Calculated properties

substitutional N on the O site plus added F near the a-SiO<sub>2</sub>/a-InGaZnO<sub>4</sub> heterointerface (interface model 2), within non-crystalline InGaZnO<sub>4</sub>, 1.5 Å from interface no. 1 by hybrid DFT (HSE06) (remark: one site in one model; the glass itself may hold the carrier; includes a wider rearrangement of the stack; this method missed its lab check) → transition level above valence band of amorphous InGaZnO4 (0/-1) 2.54 eV
an O vacancy with added N near the interface of amorphous Al2O3 on amorphous InGaZnO4, 1.5 Å into the amorphous InGaZnO4 from interface 1 by HISS (remark: one site in one model; the passivant doesn't stay bonded at the defect; the defect moves or rebonds away from this site; a nearby site is lower; a lower state of another sort isn't counted; includes a wider rearrangement of the stack; its depth differs with its charge; the same calculation in HSE06 missed its lab check) → transition level above valence band of amorphous InGaZnO4 (+5/+4) 2.06 eV